Simulation summary

Task: estimate the r²SCAN result for GaAs (space group F-43m) doped with 8.1×10²⁰ cm⁻³ Mg occupying 3.7% of the Ga sublattice (without spin-orbit coupling, periodic arrangement of neutral dopant atoms, undoped bulk r2SCAN cell dimensions) (remark: not checked against measurements).
Answer: rigid-band Fermi energy measured downward from the valence band edge of the dopant-free host at matched hole density 0.251 eV and Fermi-level DOS of the undoped crystal in the rigid-band approximation (RBA) at the same hole density p 5.1e+21 per eV per cm³

Q: What does ωB97X-D3(BJ) give for gaseous GeMe3(iPr) (name: isopropyltrimethylgermane)?
A: The energy of zero-point vibrations is 5.562 eV.

Task: estimate the PBE0-D3(BJ) result for gaseous NbF4.
Answer: R(Nb-F), central atom-ligand 1.856 Å, partial charge on the central Nb from IAO population analysis 1.89 e and central-atom Nb charge from Bader charge analysis 2.62 e

Q: What does r2SCAN+rVV10//rev-vdW-DF2 give for the surface reaction O2* → 2 O* over the Al-terminated (110) plane of Al3Ta (remark: the same calculation in rev-vdW-DF2 missed its lab check; it probably has a faster way to split; no saddle, as the path falls straight to the products; a reactant or product has no intact minimum)?
A: The energy of the highest point on the proposed path relative to the gas-phase reactant is -2.71 eV.